According to r²SCAN, CoAs2 in Pnnm, #58 has an elastic shear modulus of 101 GPa and a Young modulus of 244 GPa. According to r²SCAN, Ta5CN4 in P-6m2 has an elastic shear modulus of 243 GPa and a Young modulus of 592 GPa. At the r²SCAN level, In3GaAl4As8 in P-42m shows an elastic shear modulus of 38 GPa and a Young modulus of 96 GPa. According to r²SCAN, Fe3Ir5B2 in P4/mbm has an elastic shear modulus of 121 GPa and a Young modulus of 317 GPa. At the r2SCAN+rVV10 level, LiCd2GaTe4 in I-42m, #121 shows an elastic shear modulus of 14 GPa and a Young modulus of 37 GPa. According to r²SCAN, ZnSb2O6 in P4_2/mnm, #136 has an elastic shear modulus of 96 GPa and a Young modulus of 249 GPa. According to r2SCAN+U, CuPdO2 in P2/m, #10 has an elastic shear modulus of 37 GPa and a Young modulus of 103 GPa. According to r²SCAN, MgHg2CoTe4 in I-42m, #121 has an elastic shear modulus of 15 GPa and a Young modulus of 40 GPa.